First-principles data

HSE06+D3 run on cadmium gallium sulfide (CdGa2S4) (I-4) finished: computed band gap Eg = 3.44 eV [experimental value: band gap = 3.44 eV (single crystal, photoelectric measurements)]
r2SCAN run on TiTaSbO6 (P-1) finished: modulus of rigidity (G) = 68 GPa, modulus of elasticity = 172 GPa
r2SCAN run on barium antimonide (BaSb2) (P2_1/m) finished: compression modulus = 32 GPa
r2SCAN run on calcium indium oxide (CaIn2O4) (Fd-3m) finished: compression modulus = 137 GPa
r2SCAN+rVV10 run on Co(SO4)F (P-1) finished: atomic volume = 11.6 Å³/atom
r2SCAN run on Pr2Rh2Cu intermetallic (C2/c) finished: 1/α at 30.4 nm (TDDFT) = 17.4 nm, 1/α at 58.4 nm (TDDFT) = 7.9 nm, TDDFT reflectance at 30.4 nm = 1.56 %, TDDFT reflectance at 58.4 nm = 7.7 %
r2SCAN run on hafnium aluminum carbide (Hf3Al3C) (Fd-3m) finished: ΔHf = -0.59 eV atom⁻¹
r2SCAN run on TaGa2 intermetallic (I4_1/amd), (001) face finished: surface energy γ = 1.47 J m⁻²
r2SCAN, with independent particles run on PtSbS (P2_13) finished: film extinction coefficient at 248 nm = 2.24, 248 nm refractive index (RI) of the film = 2.26
r2SCAN+rVV10 run on BiCuW2O8 (P-1) finished: D_calc = 8.14 g/cm³, ΔE vs. competing phases = 33 meV per atom, cohesive energy = 5.77 eV atom⁻¹
r2SCAN+rVV10 run on Ba9Nb2O(CN2)N8 (P-1) finished: D_calc = 5.68 g/cm³, ΔE vs. competing phases = -25 meV per atom, cohesive energy = 5.30 eV atom⁻¹
r2SCAN+rVV10 run on NaMnCl4 (C2/c), (40-3) surface (remark: perhaps lowered by a distortion) finished: surface energy γ = 0.21 J m⁻²
r2SCAN+rVV10 run on nickel telluride (Ni3Te2) (P2_1/m) finished: modulus of rigidity (G) = 36 GPa, modulus of elasticity = 94 GPa
optB86b-vdW run on SnTe2 (R-3m) finished: atomic volume = 31.4 Å³/atom
r2SCAN run on wurtzite GaP(10-10) surface finished: E_vac − E_VBM = 5.42 eV [experimental value: GaP (F-43m): ionisation energy = 6 eV (approximate)]
r2SCAN run on indium aluminum nitride (InAl7N8) (Cm) finished: maximum thickness-extensional electromechanical coupling k_t² = 5.6 %, maximum longitudinal piezoelectric coefficient d33 = 4.91 pC/N, piezoelectric coefficient e33 along the direction of its maximum = 1.35 C/m2, largest thin-film transverse piezoelectric coefficient e31,f = 0.96 C/m2, maximum longitudinal piezoelectric voltage coefficient = 52.9 mV m/N, maximum energy harvesting figure of merit e31,f²/ε = 10.4 GPa
r2SCAN run on MoRu8 intermetallic (I4/mmm) finished: D_calc = 12.11 g/cm³, ΔE vs. competing phases = 139 meV per atom, cohesive energy = 6.11 eV atom⁻¹, total DOS at the Fermi energy = 1.08 per eV per atom
r2SCAN run on Ba3GeO (Pnma) finished: compression modulus = 40 GPa
r2SCAN run on magnesium ruthenium antimonide (MgRu2Sb) (Fm-3m), (110) face finished: surface energy γ = 1.72 J m⁻²
r2SCAN run on tetragonal CsN3 (I4/mcm) finished: atomic volume = 21.8 Å³/atom
phonons alone in r2SCAN, at 300 K run on erbium gallium sulfide (Er4GaS2) (Cmcm) finished: electron λ_mfp (300 K, r2SCAN) = 2.9 nm
r2SCAN run on calcium yttrium selenide (CaY2Se3) (P-3m1) finished: ρph(300 K) along the best-conducting direction (r2SCAN, SOC-corrected where applicable) = 51.68 uOhm cm
DD-r2SCANH with spin-orbit coupling run on CuGa3P2Se2 (P-4m2) finished: Eg^dir − Eg (DD-r2SCANH) = 0.00 eV
HSE06 run on lanthanum bismuth sulfide (La3BiS6) (P2_1/m) finished: computed band gap Eg = 1.78 eV
r2SCAN+U run on Ba2MgCoV2F14 (C2/c) (remark: without scattering by spins) finished: a-axis lattice thermal conductivity κ_lat at 300 K (r2SCAN+U, phonon BTE) = 0.79 W/m-K, lattice thermal conductivity along the b axis at 300 K (BTE, r2SCAN+U) = 1.19 W/m-K, κph ∥ c (300 K, BTE, r2SCAN with Hubbard U) = 1.24 W/m-K, maximum directional κL at 300 K from the r2SCAN+U phonon Boltzmann transport equation = 1.25 W/m-K, directionally averaged isotopically pure lattice thermal conductivity κ_lat at 300 K from the Boltzmann transport equation with r²SCAN+U = 1.07 W/m-K
r2SCAN run on Sc3Mg4Al intermetallic (Immm) finished: line resistivity at 8 nm linewidth and 300 K (square cross-section, r2SCAN with any spin-orbit coupling correction) = 40.8 uOhm cm, electron transport relaxation time τtr at 300 K (Drude model, r2SCAN, incl. any SOC correction) = 16.2 fs, ρph(77 K) from Ziman's formula (r2SCAN, with any SOC correction) = 3.97 uOhm cm, r2SCAN plasma energy including any spin-orbit correction = 3.29 eV, (1/ρ)(dρ/dT) of the phonon-limited resistivity at 300 K in r2SCAN with any SOC correction = 0.370 % per K, electrical resistivity anisotropy ratio (max/min) = 1.61
PBEsol, from the optical spectrum run on NiAs-type PdTe, wavelength: 800, thickness: 10 finished: intraband plasma energy ħω_p = 5.93 eV
HSE06 run on silver indium sulfide (AgIn5S8) (R-3m) finished: computed lowest direct bandgap = 0.45 eV
r2SCAN run on DyNiAl intermetallic (P-62m) finished: D_calc = 7.72 g/cm³, ΔE vs. competing phases = 7 meV per atom, total DOS at the Fermi energy = 0.78 per eV per atom
r2SCAN+rVV10 run on barium zinc chloride (BaZnCl4) (I4_1/a) finished: total magnetic moment per atom = 0.00 μB per atom
HSE06 run on KReO4 (I41/a) (remark: without LO-TO splitting) finished: top zone-centre optical mode = 1029 cm-1
r2SCAN+U run on potassium nickel gallium fluoride (KNiGaF6) (P312) finished: atomic volume = 14.9 Å³/atom